Crystal & Symmetry & Functional & Result \\
\hline
strontium palladium gold antimonide (Sr$_2$Pd$_3$AuSb$_4$) & P-4m2 & DFT-r2SCAN & ρλ along the worst axis 33.1 ×10⁻¹⁶ Ω m² \\
In$_5$Sn$_4$Bi$_2$ intermetallic & C2/m & DFT-r2SCAN & ρλ along the worst axis 17.6 ×10⁻¹⁶ Ω m² \\
MoIrPt intermetallic & Imm2 & DFT-r2SCAN & ρλ along the worst axis 19.7 ×10⁻¹⁶ Ω m² \\
MgAu$_6$In intermetallic & I4/mmm & DFT-r2SCAN & ρλ along the worst axis 11.4 ×10⁻¹⁶ Ω m² \\
hexagonal Co6HoGe6 & P6/mmm, no. 191 & DFT-r2SCAN & ρλ along the worst axis 55.7 ×10⁻¹⁶ Ω m² \\
BaAg$_2$Sn$_2$ intermetallic & P4/nmm & DFT-r2SCAN & ρλ along the worst axis 26.4 ×10⁻¹⁶ Ω m² \\
MgAgAu4 & C2/m & DFT-r2SCAN & ρλ along the worst axis 11.3 ×10⁻¹⁶ Ω m² \\
MgAuIn & P-62m & DFT-r2SCAN & ρλ along the worst axis 15.4 ×10⁻¹⁶ Ω m² \\
ZrTi$_2$Ni$_2$Pd$_2$As$_4$ & Pm & DFT-r2SCAN & ρλ along the worst axis 98.5 ×10⁻¹⁶ Ω m² \\
YAu$_2$ intermetallic & I4/mmm & DFT-r2SCAN & ρλ along the worst axis 17.1 ×10⁻¹⁶ Ω m² \\
calcium platinum silicide (Ca$_2$Pt$_8$Si) & Amm2 & DFT-r2SCAN & ρλ along the worst axis 27.1 ×10⁻¹⁶ Ω m² \\
CaPdSn intermetallic & Pnma & DFT-r2SCAN & ρλ along the worst axis 30.9 ×10⁻¹⁶ Ω m² \\
lutetium palladium telluride (Lu$_7$Pd$_2$Te$_2$) & Imm2 & DFT-r2SCAN & ρλ along the worst axis 144 ×10⁻¹⁶ Ω m² \\
Ni$_8$Sn intermetallic & I4/mmm & DFT-r2SCAN & ρλ along the worst axis 8.36 ×10⁻¹⁶ Ω m²; spin polarization of the current 47 % \\
Pd$_{13}$In$_9$ intermetallic & C2/m & DFT-r2SCAN & ρλ along the worst axis 19.2 ×10⁻¹⁶ Ω m² \\
PdPt$_3$Zn$_7$ intermetallic & Cmcm & DFT-r2SCAN & ρλ along the worst axis 19.1 ×10⁻¹⁶ Ω m² \\